With optB86b-vdW, we obtain for a sheet of Sb3Se4 in R-3m (2 layers) a theoretical bandgap of 0.00 eV.
With HSE06, we obtain for a Ga<sub>5</sub>AlP<sub>4</sub>As<sub>2</sub>(010) slab in Cm, #8 (slab thickness = 5.8 Å) a theoretical bandgap of 1.07 eV.
Calculations on a NbAu<sub>2</sub>Ag(110) slab in P4/mmm, #123 (slab thickness = 4.1 Å) with rMS-RPBEl yield a theoretical bandgap of 0.00 eV.
Calculations on CuAlSeS in P-4, #81 with PBEsol yield a theoretical bandgap of 1.38 eV.
With HSE06, we obtain for Ca<sub>2</sub>LaPt<sub>2</sub> in I4/mmm, #139 a theoretical bandgap of 0.00 eV.
Calculations on a CsK<sub>2</sub>Au<sub>2</sub>(100) slab in Cmc2<sub>1</sub>, #36 (slab thickness = 10.3 Å) with HSE06 yield a theoretical bandgap of 0.00 eV.
With HISS, we obtain for a Rb<sub>4</sub>IrO<sub>4</sub>(100) slab in I4/m, #87 (slab thickness = 8.2 Å) (remark: not the ground state) a theoretical bandgap of 1.87 eV.
Calculations on a slab cut parallel to the (11-20) plane of NiAuIn<sub>2</sub> (≈8-Å-thick layer) with HSE06 yield a theoretical bandgap of 0.00 eV.
Calculations on an YWN<sub>3</sub>(100) slab in Ama2, #40 (slab thickness = 7.5 Å) with LDA yield a theoretical bandgap of 2.01 eV.
With PBEsol, we obtain for the (100) surface of KPrTe4 in P4/nbm (10.2 Å film) a theoretical bandgap of 0.00 eV.
Calculations on SnGe<sub>2</sub>Te<sub>6</sub> in C2/c, #15 with r²SCAN yield a theoretical bandgap of 0.46 eV.
With HSE06, we obtain for CaSnGe3O9 in C2 a theoretical bandgap of 4.97 eV.
With HSE12s+SOC, we obtain for Sc3RhAu2 in P4/mmm a theoretical bandgap of 0.00 eV.
With r2SCAN+D3(BJ), we obtain for a ZnTiO<sub>3</sub>(001) slab in P-1, #2 (slab thickness = 10.0 Å) a theoretical bandgap of 3.46 eV. Experiment gives bulk ZnTiO3 (R-3) a band gap of 3.1 eV.
Calculations on Ti<sub>4</sub>Fe<sub>5</sub>Ga in P4/mmm, #123 with r2SCAN+rVV10 yield a theoretical bandgap of 0.00 eV.
With HSE06+D3(BJ), we obtain for a 2D sheet of TaMoS<sub>3</sub>Se in Cm, #8 (1 ML) a theoretical bandgap of 0.00 eV.
Calculations on a (010) film of AgCo2NiF8 (about 10 Å thick (on the ordered crystal's own axes), with H for the outermost F) with r²SCAN yield a theoretical bandgap of 0.00 eV.
Calculations on PtSi<sub>2</sub> in Pnnm, #58 with LAK yield a theoretical bandgap of 0.00 eV.
Calculations on a 2D sheet of MnPt<sub>2</sub>Se<sub>6</sub> in C2/m, #12 (1 ML) with HSE06 yield a theoretical bandgap of 0.84 eV.
With HSE06, we obtain for a Sr<sub>3</sub>Bi<sub>2</sub>(0001) slab in R-3c, #167 (slab thickness = 10.8 Å) a theoretical bandgap of 0.48 eV.
With HISS, we obtain for CaZnIn<sub>4</sub> in Cmcm, #63 a theoretical bandgap of 0.00 eV.
With HSE06, we obtain for HfTiAg<sub>10</sub> in I4/mmm, #139 a theoretical bandgap of 0.00 eV.
Calculations on the (100) surface of Zr3W3N4 in C2 (11.8 Å film) with r2SCAN+SOC yield a theoretical bandgap of 0.00 eV.
Calculations on the (101) surface of Sc2Sb in P4/nmm (7.3 Å film) with HISS+SOC (remark: doubtful) yield a theoretical bandgap of 0.23 eV.